RPBE//r²SCAN+rVV10 run on H/Ge(111) at a coverage of one H on every top-layer Ge atom, etch step (*Ge)SiH2(OH) + HF(g) + H2O(g) → *GeH + H2O(g) + SiH2F(OH)(g) (HF breaking the last Si-Ge back bond, with H2O as the proton's relay), lateral cell size: 1.25 nm² (remark: r2SCAN+rVV10 missed its lab check on barriers) finished: activation energy from the adsorbed state = 1.14 eV, ΔE_TS vs. isolated reactants = 0.65 eV, backward barrier from the surface-bound products = 1.73 eV